trigonal Au2 In3 Ni2 Sn3 (space group P3m1) (+1.6% biaxial strain in the (10-10) plane) was studied in SevenNet-l3i5 (machine-learned potential), where its energy difference ΔE with respect to the unstrained lattice equals 2.588 meV per atom and its avg. in-plane stress (+ = tension) equals 1.201 GPa. Within SevenNet-l3i5 (machine-learned potential), tetragonal F7 Rb3 Ti1 (space group P4/mbm) (-0.5% biaxial strain in the (001) plane) is found to have an energy difference ΔE with respect to the unstrained lattice of 0.091 meV per atom and an avg. in-plane stress (+ = tension) of -0.157 GPa. trigonal ordered In0.5Ga0.5Sb (space group P3m1) (-3% biaxial strain in the (10-10) plane, other dimensions held) was studied in DFT-LDA, where its energy difference ΔE with respect to the unstrained lattice equals 22.54 meV per atom and its avg. in-plane stress (+ = tension) equals -4.190 GPa. Within rigid-ion Morse (force field), trigonal ordered Mg0.5Zn0.5O (space group P3m1) (+1% biaxial strain in the (0001) plane) is found to have an energy difference ΔE with respect to the unstrained lattice of 1.022 meV per atom and an avg. in-plane stress (+ = tension) of 1.327 GPa. Within DFT-LDA, monoclinic Cl2 In1 N2 V1 (space group Cm) (-1% biaxial strain in the (100) plane) is found to have an energy difference ΔE with respect to the unstrained lattice of 1.403 meV per atom and an avg. in-plane stress (+ = tension) of -1.322 GPa. orthorhombic Ga1 Sb1 Sr1 Zr1 (space group Amm2) (+2% uniaxial strain along [100], other dimensions held) was studied in SevenNet-0 (machine-learned potential) (remark: doubtful: it relaxed to a cell whose proportions differ from the given one's by over 8%), where its energy difference ΔE with respect to the unstrained lattice equals 2.664 meV per atom and its stress along the uniaxial loading direction (positive for tension) equals 1.485 GPa. Within MACE-MPA-0 (machine-learned potential), monoclinic Co1 Fe7 (space group P2/m) (-0.8% biaxial strain in the (100) plane) is found to have an energy difference ΔE with respect to the unstrained lattice of 2.035 meV per atom and an avg. in-plane stress (+ = tension) of -3.449 GPa. Within MACE-MPA-0+D3(BJ) (machine-learned potential), Ga3AlO6 (space group R3) (+1.2% uniaxial strain along [1-100]) is found to have an energy difference ΔE with respect to the unstrained lattice of 1.245 meV per atom and a stress along the uniaxial loading direction (positive for tension) of 3.481 GPa. Within SevenNet-l3i5 (machine-learned potential), BaSrZr2O6 (space group Amm2) (+4.5% biaxial strain in the (001) plane) is found to have an energy difference ΔE with respect to the unstrained lattice of 48.73 meV per atom and an avg. in-plane stress (+ = tension) of 10.81 GPa. tetragonal niobium arsenide (NbAs) (space group I41md) (-1% biaxial strain in the (110) plane) was studied in PET-OMat-S (machine-learned potential), where its energy difference ΔE with respect to the unstrained lattice equals 4.356 meV per atom and its avg. in-plane stress (+ = tension) equals -3.911 GPa. rhombohedral Ag2 Li7 N3 (space group R-3m) (+3.6% shear strain between [1-100] and [0001]) was studied in PET-OMat-S (machine-learned potential), where its energy difference ΔE with respect to the unstrained lattice equals 1.056 meV per atom and its shearing stress equals 0.807 GPa. Within GFN1-xTB (tight binding), tetragonal Al2 As3 Ga1 (space group I-4m2) (+2% uniaxial strain along [001], other dimensions held) is found to have an energy difference ΔE with respect to the unstrained lattice of 2.356 meV per atom and a stress along the uniaxial loading direction (positive for tension) of 1.672 GPa. W3MoSi8 (space group P2/m) (-3% biaxial strain in the (010) plane) was studied in PET-MAD-S 1.6 (machine-learned potential), where its energy difference ΔE with respect to the unstrained lattice equals 45.52 meV per atom and its avg. in-plane stress (+ = tension) equals -19.74 GPa. orthorhombic ordered Al0.75Ga0.25Sb0.5As0.5 (space group Cmm2) (+3.6% biaxial strain in the (001) plane) was studied in GGA-PBEsol, where its energy difference ΔE with respect to the unstrained lattice equals 17.85 meV per atom and its avg. in-plane stress (+ = tension) equals 2.967 GPa. Within Tersoff (force field), trigonal ordered Si0.5Ge0.5 (space group P3m1) (-0.8% biaxial strain in the (0001) plane) is found to have an energy difference ΔE with respect to the unstrained lattice of 1.727 meV per atom and an avg. in-plane stress (+ = tension) of -1.643 GPa. Within EAM (force field), trigonal Co5 Ni4 Pd1 (space group P3m1) (-2.25% biaxial strain in the (0001) plane, other dimensions held) is found to have an energy difference ΔE with respect to the unstrained lattice of 16.73 meV per atom and an avg. in-plane stress (+ = tension) of -11.03 GPa. CaCdZn (space group Ima2) (+3% biaxial strain in the (001) plane, other dimensions held) was studied in PET-OMAD-S (machine-learned potential), where its energy difference ΔE with respect to the unstrained lattice equals 12.65 meV per atom and its avg. in-plane stress (+ = tension) equals 2.825 GPa. Within PET-MAD-S 1.6 (machine-learned potential), TaW (space group P2/m) (-0.5% uniaxial strain along [100]) is found to have an energy difference ΔE with respect to the unstrained lattice of 0.277 meV per atom and a stress along the uniaxial loading direction (positive for tension) of -1.056 GPa. MnPtNi2 (space group Pmmm) (+1% uniaxial strain along [001]) was studied in PET-OMat-S (machine-learned potential), where its energy difference ΔE with respect to the unstrained lattice equals 0.758 meV per atom and its stress along the uniaxial loading direction (positive for tension) equals 1.881 GPa. trigonal ordered HgS0.5Te0.5 (space group P3m1) (-1% uniaxial strain along [0001]) was studied in PW91, where its energy difference ΔE with respect to the unstrained lattice equals 0.578 meV per atom and its stress along the uniaxial loading direction (positive for tension) equals -0.549 GPa. Within EAM (force field), Fe2CoNi (space group P4mm) (+1.5% uniaxial strain along [100], other dimensions held) is found to have an energy difference ΔE with respect to the unstrained lattice of 1.879 meV per atom and a stress along the uniaxial loading direction (positive for tension) of 3.424 GPa. GeSi3 (space group Cmcm) (+4.5% uniaxial strain along [001], other dimensions held) was studied in r²SCAN, where its energy difference ΔE with respect to the unstrained lattice equals 22.61 meV per atom and its stress along the uniaxial loading direction (positive for tension) equals 7.553 GPa. Within PET-MAD-S 1.6 (machine-learned potential), monoclinic O6 Si2 Zr1 (space group C2) (+3.6% uniaxial strain along [010]) is found to have an energy difference ΔE with respect to the unstrained lattice of 3.061 meV per atom and a stress along the uniaxial loading direction (positive for tension) of 1.760 GPa. Within SevenNet-l3i5 (machine-learned potential), In3PAsSb (space group Cm) (+1.2% biaxial strain in the (100) plane) is found to have an energy difference ΔE with respect to the unstrained lattice of 2.276 meV per atom and an avg. in-plane stress (+ = tension) of 0.987 GPa. hexagonal S1 Se1 W1 (space group P-6m2) (-1.6% biaxial strain in the (0001) plane) was studied in PET-MAD-S 1.6+D3(BJ) (machine-learned potential), where its energy difference ΔE with respect to the unstrained lattice equals 8.237 meV per atom and its avg. in-plane stress (+ = tension) equals -4.388 GPa. orthorhombic Cs1 Hg1 Sb1 Se3 (space group Cmc21) (-2% biaxial strain in the (100) plane) was studied in PET-OMat-S (machine-learned potential), where its energy difference ΔE with respect to the unstrained lattice equals 2.367 meV per atom and its avg. in-plane stress (+ = tension) equals -0.585 GPa. hexagonal ordered W0.5Mo0.5Se2 (space group P-6m2) (+2% biaxial strain in the (0001) plane, other dimensions held) was studied in SevenNet-l3i5+D3(BJ) (machine-learned potential), where its energy difference ΔE with respect to the unstrained lattice equals 10.47 meV per atom and its avg. in-plane stress (+ = tension) equals 4.049 GPa. Within PET-OMAD-S+D3(BJ) (machine-learned potential), Ga4TeSe2S (space group R3m) (+4.5% biaxial strain in the (0001) plane, other dimensions held) is found to have an energy difference ΔE with respect to the unstrained lattice of 31.87 meV per atom and an avg. in-plane stress (+ = tension) of 4.416 GPa. In4AlGaSe3S3 (space group Cm) (-1% biaxial strain in the (001) plane) was studied in SevenNet-l3i5+D3(BJ) (machine-learned potential) (remark: doubtful: it relaxed to a cell whose proportions differ from the given one's by over 8%), where its energy difference ΔE with respect to the unstrained lattice equals 1.150 meV per atom and its avg. in-plane stress (+ = tension) equals -0.813 GPa. Within GGA-PBEsol, monoclinic niobium diarsenide (NbAs2) (space group C2/m) (+1% uniaxial strain along [100], other dimensions held) is found to have an energy difference ΔE with respect to the unstrained lattice of 1.693 meV per atom and a stress along the uniaxial loading direction (positive for tension) of 3.302 GPa. Within PET-OMAD-S (machine-learned potential), tetragonal Ba2 N4 Sc1 V1 (space group P4mm) (-2.4% biaxial strain in the (100) plane) is found to have an energy difference ΔE with respect to the unstrained lattice of 6.083 meV per atom and an avg. in-plane stress (+ = tension) of -2.697 GPa. Within SevenNet-l3i5 (machine-learned potential), monoclinic ordered Ta0.5Nb0.5As0.5P0.5 (space group Cm) (-1.5% biaxial strain in the (010) plane) is found to have an energy difference ΔE with respect to the unstrained lattice of 6.115 meV per atom and an avg. in-plane stress (+ = tension) of -3.876 GPa.